DFT results

* BiNd₂O₂ (I4/mmm, no. 139), neutral vacancy on the Bi sublattice (V_Bi): r²SCAN+rVV10 (remark: 4f moments left out) vacancy-induced change in total magnetic moment 0.00 μB